{"formula": "(100) ordered Cd0.2Zn0.8Te surface", "sg": "I-4m2, tetragonal", "case": "thickness t = 8.9 Å", "xc": "HSE06", "computed band-gap energy [eV]": 2.40}
{"formula": "AlGaInAsSb2", "sg": "Cm, monoclinic", "xc": "MACE-MPA-0 (machine-learned potential)", "polycrystalline longitudinal sound velocity [km/s]": 4.090, "polycrystalline shear wave velocity [km/s]": 2.225, "Debye temperature ΘD from the average sound velocity [K]": 238.7}
{"formula": "(11-20) intermetallic SrMg2Bi2 surface", "sg": "P-3m1, trigonal", "case": "thickness t = 9.6 Å", "xc": "PBEsol", "electron affinity (EA) [eV]": 3.40}
{"formula": "(001) rock salt magnesium oxide surface", "case": "thickness t = 6.3 Å", "experiment": "MgO (Fm-3m): electron affinity = 1 eV", "xc": "PBEsol", "electron affinity (EA) [eV]": 1.74}
{"formula": "antimony sulfide", "sg": "R-3m, rhombohedral", "case": "freestanding sheet, 1-layer slab", "xc": "PBE+D3", "cleaving energy [J m-2]": 0.34}
{"formula": "Cs2NbF6", "sg": "P-3m1", "case": "neutral Cs interstitial, 27-atom cell, from the pure elements", "xc": "PBE", "remark": "doubtful", "E_f [eV]": 2.09}
{"formula": "Rh2O3", "sg": "R-3c", "case": "(0001) surface, 6.9 Å film", "xc": "LDA", "remark": "doubtful: it includes the strain energy of another functional's geometry", "surface energy σ [J m-2]": 1.83}
{"formula": "ordered Cs2SiAs0.5P1.5", "sg": "Cm, monoclinic", "xc": "HSE06@PBE", "computed band-gap energy [eV]": 1.98}
{"formula": "sodium indium selenide (NaInSe2)", "sg": "R-3m, rhombohedral", "case": "neutral H interstitial, 28-atom supercell, elemental reference states", "xc": "PBE", "remark": "doubtful: it includes the strain energy of another functional's geometry", "E_f [eV]": 1.34}
{"formula": "bcc magnesium", "xc": "PW91", "electronic DOS in a window of about ±0.4 eV centered on the Fermi energy [states/eV per atom]": 0.452}
{"formula": "ordered Sn0.25Ge0.25Si0.5O2", "sg": "C2, monoclinic", "xc": "PBEsol", "mean atomic volume [Å³ per atom]": 15.4}
{"formula": "intermetallic Ru2Pt", "sg": "Immm, orthorhombic", "xc": "PBEsol", "electronic DOS in a window of about ±0.4 eV centered on the Fermi energy [states/eV per atom]": 0.946}